Computed values

orthorhombic VScTe10 (Amm2), two-dimensional (2D) nanosheet, 1 layer thick by PBE+D3(BJ) -> mean nearest-neighbor separation 2.824 Å, vertical height h between the lowest and highest atoms 5.187 Å, unit-cell parameter a 3.848 Å, b 13.46 Å
orthorhombic Ga3NAs2 (Imm2), (100) facet, 7.6 Å thick film by PBEsol+D3(BJ) -> theoretical minimum direct band gap 1.170 eV
rhombohedral Zn2STe (R3m), (11-20) facet, 8.1 Å thick film by revPBE -> theoretical minimum direct band gap 2.002 eV
monoclinic SnTiS4 (P2/m), point defect Bi_Ti, substitution level 1/4 by MACE-MPA-0 (machine-learned potential) (remark: doubtful: it includes the strain energy of another functional's geometry) -> ΔE_sub 3.59 eV
β-La, (001) facet, 15.4 Å thick film by r2SCAN meta-GGA (remark: doubtful) -> electronic DOS in a window of about ±0.2 eV centered on the Fermi energy 1.639 states/eV per atom
YCI, point defect Br_I in a sheet, substitution level 1/8 by DFT (PBE) -> unit-cell parameter a 3.890 Å, b 7.267 Å, vertical height h between the lowest and highest atoms 6.993 Å, ⟨d_NN⟩ (dopant site, 3-fold coordination) 2.961 Å, change in the in-plane area per atom -0.825 %
trigonal Al2GaAsSb2 (P3m1), (11-20) facet, 4.3 Å thick film by DFT (PBE) -> E_vac − E_CBM 3.66 eV
HfZr3O8 (Pmm2), neutral Zr vacancy (site 1 of 2), 24-atom cell by DFT (PBE) -> total spin magnetic moment of the cell 4 Bohr magnetons, largest atomic spin magnetic moment 0.584 Bohr magnetons
rhombohedral AlMg (R-3m), (10-10) facet, 6.2 Å thick film by MS2 (remark: doubtful) -> electronic DOS in a window of about ±0.2 eV centered on the Fermi energy 0.419 states/eV per atom
Hf2ZrS4Se2 (Cm) by PBE+D3(BJ) -> cell volume per atom 22.6 A^3/atom
Si3C2Ge (I-4m2), (100) surface, 4.9 Å film by DFT-LDA (remark: doubtful: it includes the strain energy of another functional's geometry) -> surface energy γ 1.76 J/m2
Cu4OS (P-43m) by LAK -> electron effective mass m* 0.22 m_e
orthorhombic Al4PAs3 (Amm2), point defect V_As⁰ (site 2 of 2), calculated in a cell of 32 atoms by DFT (PBE) (remark: doubtful: the moment doesn't fit the electron count, so bands are partly filled on this k-mesh) -> total spin magnetic moment of the cell 0.889 Bohr magnetons, largest atomic spin magnetic moment 0.062 Bohr magnetons
InBiBr6, point defect Bi_In⁰ in a sheet, biaxial strain ε_∥ = +2.4%, cell size 32 atoms by PBE+D3 -> theoretical largest E_g near the Fermi energy 2.766 eV, theoretical gap between the highest occupied and lowest unoccupied levels 2.766 eV
rhombohedral Bi2Te2Se (R-3m), two-dimensional (2D) nanosheet, 2L by HSE06@PBE -> ionization potential 5.19 eV
cubic CoMoSi (F-43m), point defect Si_Mo⁰, 24-site supercell, all Δμ = 0 relative to the elemental phases by DFT (PBE) -> ΔE_f -1.32 eV